Simulation summary

r²SCAN gives EuPdGe3 (#107) an ωp of 4.06 eV, a vF,rms of 5.81 ×10⁵ m/s, an interconnect figure of merit ρλ of 18.7 ×10⁻¹⁶ Ω m², a minimum unscreened plasma frequency of 2.82 eV, a ħω_p (max) of 4.55 eV and a best-axis ρλ of 15.5 ×10⁻¹⁶ Ω m².
r²SCAN gives Cs3PuO4(OH)2·3H2O (C2/c) an energy separation to the next valence band of the same spin of 0.00 eV and an absolute energy difference between the majority- and minority-spin VBMs of 0.12 eV.
r²SCAN predicts that BaMgZn2F8 (#2) has a barium 5p occupation number per atom of 5.9, a VBM-referenced center of mass of the occupied Ba 5p partial DOS of -9.26 eV, a zinc 3d occupation number per atom of 9.9, a VBM-referenced center of mass of the occupied Zn 3d partial DOS of -3.06 eV, a fluorine 2p occupation number per atom of 5.8 and a VBM-referenced center of mass of the occupied F 2p partial DOS of -2.28 eV.
r2SCAN+U gives Na3TbMo2O6 (#12) a modulus of rigidity (G) of 58.2 GPa, a Young's modulus of elasticity of 147 GPa, a Poisson ratio (ν) of 0.26, a crystallographic density Dx of 5.75 g/cm3, a hydrostatic bulk modulus of 100 GPa and an A^U of 0.21.